DFT results

Formula  Space group  System  Functional  Remark  Result
LiHS  Ama2  Pb substituting for Li, 1 in 16  LDA  -  net spin moment of the cell 1 μB; largest spin moment on one atom 0.220 μB
ordered K0.4Na0.6Cl  I4/mmm  (1 0 0) facet, 4.2 Å thick film  PET-OMAD-S (machine-learned potential)  -  surface energy 0.2 J/m²
ThTe2I2  C2/m  2D form, 1L  LDA  doubtful: it includes the strain energy of another functional's geometry  formation energy -1.1 eV per atom
Sn2SiGe3  Cm  (0 1 0) facet, 8.5 Å thick hydrogen-passivated film  r2SCAN  -  ionization energy 4.8 eV